We ran DFT-r2SCAN on TaGa$_2$O$_5$ (Cc) (no spin) and found that its heat of formation is -2.4 eV atom⁻¹. When Ru$_3$V(221) surface (Pm$\bar{3}$m) is calculated with DFT-r2SCAN, the work function φ is 4.5 eV.